{"compound": "orthorhombic Ag2SnTe2S", "space_group": "No. 36", "method": "r2SCAN", "cell volume per atom [Å3/atom]": 30.2}
{"compound": "Cu16Ga15RuSe24S8", "space_group": "P1", "method": "r2SCAN", "formation energy from the elements [eV atom⁻¹]": -0.57}
{"compound": "B2 ScPt", "system": "(111) face", "method": "r²SCAN+rVV10", "electron work function [eV]": 3.62}
{"compound": "triclinic Sr16Mn7GeMo8O48", "space_group": "No. 2", "method": "r²SCAN+U", "K_0 [GPa]": 125}
{"compound": "orthorhombic BaCdO2", "space_group": "No. 62", "method": "r2SCAN", "magnetic moment [μ_B/atom]": 0.00}
{"compound": "hexagonal gallium(III) sulfide", "system": "gallium-site iron", "method": "r²SCAN, against HSE06's band edges", "energy of the defect's acceptor level (E_VBM = 0) [eV]": 1.47, "depth ΔE of the deepest defect level from the closer of E_c and E_v [eV]": 1.46}
{"compound": "rhombohedral GeAs2Se4", "space_group": "No. 166", "method": "DD-RSH-CAM with spin-orbit coupling", "calculated energy gap [eV]": 0.60}
{"compound": "Mo2GaC MAX phase", "space_group": "P63/mmc", "system": "interstitial O", "method": "r2SCAN", "E_b of one added O atom [eV]": 2.12, "volume change on inserting one O atom [Å^3]": 4.9, "Δμ_tot of the cell upon incorporation of a single O atom [μ_B]": 0.00}
{"compound": "β-silicon carbide", "system": "silicon-site aluminum", "method": "the study of a defect (r²SCAN, against HSE06's band edges)", "E_f(defect) at E_F = (E_V + E_C)/2 for the most favorable chemical potentials [eV]": 1.12}
{"compound": "HgCd4Se4S", "space_group": "Imm2", "method": "r²SCAN+rVV10", "magnetic moment [μ_B/atom]": 0.00}
{"compound": "orthorhombic Na2PtSe2", "space_group": "No. 36", "method": "HSE06+D3", "cell volume per atom [Å3/atom]": 20.8}
{"compound": "In4AsP3", "space_group": "I-42m", "method": "r²SCAN+rVV10", "cell volume per atom [Å3/atom]": 26.1}
{"compound": "cubic MgCu4In", "space_group": "No. 216", "system": "(100) face, slab: large", "method": "RPBE", "E_ads(H) from RPBE [eV]": -0.19}
{"compound": "monoclinic CaSb2F8", "space_group": "No. 12", "method": "r²SCAN+rVV10", "G [GPa]": 14, "Young's modulus [GPa]": 36}
{"compound": "Pd8HfO(Se2O5)6(Se2O6)(SeO3)", "space_group": "P1", "method": "r²SCAN+rVV10", "formation energy from the elements [eV atom⁻¹]": -0.84}
{"compound": "orthorhombic LaPtGa", "space_group": "No. 62", "method": "r2SCAN", "K_0 [GPa]": 100}
{"compound": "rutile (titanium dioxide)", "lab value": "highest zone-centre phonon = 826 cm⁻¹ (rutile, Raman-active B2g mode)", "method": "r²SCAN, harmonic", "min ω_opt(Γ) (r2SCAN, < 0 if imaginary) [cm⁻¹]": 75, "highest zone-centre mode frequency from r²SCAN, neglecting LO–TO splitting [cm⁻¹]": 811, "lowest cell-doubling phonon frequency (r2SCAN, negative if imaginary) [cm⁻¹]": 48, "frequency of the leading phonon instability in r²SCAN (negative, 0 if no mode is unstable) [cm⁻¹]": -22, "highest phonon frequency calculated with r2SCAN [cm⁻¹]": 820}
{"compound": "orthorhombic MgZn2S3", "space_group": "No. 36", "method": "HSE06", "calculated minimum direct band gap [eV]": 3.78, "crystal density [g cm⁻³]": 3.33, "decomposition energy ΔE_d (compound minus competing phases) [meV atom⁻¹]": 11}
{"compound": "Ca15PbGe16O48", "space_group": "Cm", "method": "r²SCANh", "cell volume per atom [Å3/atom]": 10.3}
{"compound": "orthorhombic BaPdGe2", "space_group": "No. 59", "method": "r2SCAN", "K_0 [GPa]": 58}
{"compound": "CaHgO2", "space_group": "R-3m", "method": "HSE06", "cell volume per atom [Å3/atom]": 17.5}
{"compound": "SrAg2Bi2", "space_group": "P4/nmm", "method": "HSE06 with spin-orbit coupling", "calculated energy gap [eV]": 0.00}
{"compound": "AgZn2O(BO3)", "space_group": "P21/c", "method": "r2SCAN", "cell volume per atom [Å3/atom]": 13.8}
{"compound": "cubic Ni4TiGeO8", "space_group": "No. 216", "system": "neutral nickel vacancy, Ni-rich growth conditions", "method": "r²SCAN+U", "E_form [eV]": 4.96}